Calculated properties

Co3Cu (space group P-6m2) by DFT-PBE => K0 183 GPa
NiIr3 (space group Pm-3m) by SevenNet-l3i5 (machine-learned potential) => K0 323 GPa
TiTaO4 (space group Pmma) by PET-OMat-S (machine-learned potential) (remark: doubtful: it relaxed to a cell whose proportions differ from the given one's by over 8%) => K0 94 GPa
α-strontium by MACE-MPA-0 (machine-learned potential) => K0 14 GPa [observed: bulk modulus 11.6 GPa (298 K, isothermal)]
MgFeF4 (space group Cmmm) by DFT (r2SCAN) => K0 110 GPa
Mo4S2Se5Te (space group P3m1) by GFN1-xTB (tight binding) => K0 49 GPa
Na2CdSnTe4 (space group I-42m) by PET-OMAD-S (machine-learned potential) => K0 22 GPa
SnSiGe2O8 (space group P2/m) by SevenNet-0 (machine-learned potential) => K0 221 GPa
BaScO2F (space group P4/mmm) by DFT (LDA) => K0 142 GPa
TaFe3 (space group Fm-3m) by PET-OMat-S (machine-learned potential) => K0 176 GPa
germanium by DFT-PBE => K0 60 GPa [observed: bulk modulus 77.2 GPa (diamond, 298 K)]
CdHg5Se3S3 (space group Pm) by SevenNet-0+D3(BJ) (machine-learned potential) => K0 51 GPa
ScIn2Al3N6 (space group P31m) by PET-OMat-S (machine-learned potential) => K0 150 GPa
TiSn3S8 (space group R-3m) by PET-OMat-S (machine-learned potential) => K0 38 GPa
In4Se3S (space group Cm) by PET-MAD-S 1.6+D3(BJ) (machine-learned potential) => K0 30 GPa
Zn4Sn2SiGeO12 (space group R3) by DFT-PBE => K0 188 GPa